Computed values

Formula  Symmetry  System  Functional  Remark  Result
orthorhombic BaCu3O4  Cmmm  ε_[001] = +4.5%, uniaxial  r2SCAN  doubtful: two programs disagree under PBEsol  maximum first-shell Cu–neighbour separation r_max 1.930 angstrom
orthorhombic Cu5Ga  Cmmm  +1% equibiaxial strain in (001)  r2SCAN  -  maximum first-shell Cu–neighbour separation r_max 2.598 angstrom; relative change in the (001) interplanar spacing -1.313 %
monoclinic PdCu2  C2/m  ε_[100] = +2.4%, uniaxial  r2SCAN  -  maximum first-shell Cu–neighbour separation r_max 2.681 angstrom; mean lateral strain ε_lat -0.961 %
Au3Cu5  Cmmm  +1.2% biaxial strain in the (001) plane  r2SCAN  -  maximum first-shell Cu–neighbour separation r_max 2.809 angstrom; relative change in the (001) interplanar spacing -1.706 %
CuGeF6  P-1  -1% biaxial strain in the (001) plane  HSE06  -  maximum first-shell Cu–neighbour separation r_max 1.937 angstrom
orthorhombic Ca2CuO3  Immm  ε_[100] = -3%, uniaxial  r2SCAN  -  maximum first-shell Cu–neighbour separation r_max 1.940 angstrom; mean lateral strain ε_lat 0.345 %
triclinic CuAlCOCl4  P-1  ε_[100] = -1%, uniaxial  r²SCAN+D3(BJ)  -  maximum first-shell Cu–neighbour separation r_max 1.800 angstrom; mean lateral strain ε_lat 0.356 %
monoclinic Cu2B2S3Se  C2  +2% equibiaxial strain in (001)  r2SCAN  -  maximum first-shell Cu–neighbour separation r_max 2.393 angstrom; relative change in the (001) interplanar spacing -1.461 %
CuIr3  Cmmm  -  PBEsol  -  maximum first-shell Cu–neighbour separation r_max 2.685 angstrom
Cu2ZnSiS4  Pmn21  +1.5% biaxial strain in the (001) plane  r2SCAN  -  maximum first-shell Cu–neighbour separation r_max 2.330 angstrom; relative change in the (001) interplanar spacing -0.821 %
CuBiW2O8  P1  -0.5% biaxial strain in the (001) plane  PBEsol  -  maximum first-shell Cu–neighbour separation r_max 1.818 angstrom; relative change in the (001) interplanar spacing 0.615 %
Li5AgCu4  Cmmm  -  r2SCAN  -  maximum first-shell Cu–neighbour separation r_max 2.643 angstrom